| Formula | Space group | Theory | Result |
|---|---|---|---|
| Ca₆NbO₈ | Fm-3m | r2SCAN+DMFT at 600 K | magnetic ions' share of the states at the poorer edge of the gap by DMFT, taken as 0 if there is no gap or a wide band sets it 76 %; quasiparticle weight by DMFT 0.00 |
| Cu₂FeF₆ | P-1 | r2SCAN+U | volume 11.7 Å³ per atom |
| MoSe₃ | P-62m | r2SCAN+rVV10 | net moment 0.00 μB per atom |
| (0001)-oriented PdPb₂Se surface | R-3m | r2SCAN+rVV10 | work function 4.89 eV |
| T2-MgAl₂C₂ | - | diffusion Monte Carlo on cohesion (with LDA's fixed nodes, against r2SCAN+rVV10) | correction by diffusion Monte Carlo to the cohesive energy -0.22 eV per atom |
| (110)-oriented CsBa₃PbBi surface | Pmc2₁ | r2SCAN+rVV10 | surface energy 0.47 J/m² |
| La₂SiO₄ | P2₁ | DFT (r2SCAN) | net moment 0.00 μB per atom |
| LiY₄Co₃C₄ | Fmmm | DFT (r2SCAN) | largest atomic moment 1.60 μB; magnetisation 0.00 T; size of the spin polarisation at Fermi level 0.00 %; lead of parallel spins over the best other order -64 meV per magnetic atom |